Computed values

formula  symmetry  case  method  remark  surface energy [J/m²]  experiment
orthorhombic InGa₂As₃  Imm2  (100) slab, t_film = 8.1 Å  RPBE  doubtful: it includes the strain energy of another functional's geometry  0.35  -
rhombohedral CdZn₄S₄Se  R3m  (112̄0) slab, t_film = 5.9 Å  DFT-PBE  -  0.32  -
tetragonal KO₄Br  I4₁/a  (001) slab, t_film = 9.8 Å  DFT-PBEsol  -  0.11  -
tetragonal Fe₂CoAl  P4/mmm  (110) slab, t_film = 7.7 Å  EAM (force field)  -  1.56  -
orthorhombic ordered Zr₀.₅Ti₀.₅O₂  Pmn2₁  (100) slab, t_film = 5.8 Å  DFT-PBEsol  -  0.37  -
hexagonal ZnSe  -  (101̄0) slab, t_film = 6.9 Å  SevenNet-0 (machine-learned potential)  -  0.30  ZnSe (F-43m): surface energy 0.6 J/m² ((110) face, fracture energy, fracture experiments)
monoclinic LuZr  Cm  (010) slab, t_film = 4.9 Å  PET-OMat-S (machine-learned potential)  -  1.22  -
BaSrZr2O6  I-42m  (100) surface, 11.8 Å film  rigid-ion Morse (force field)  -  1.95  -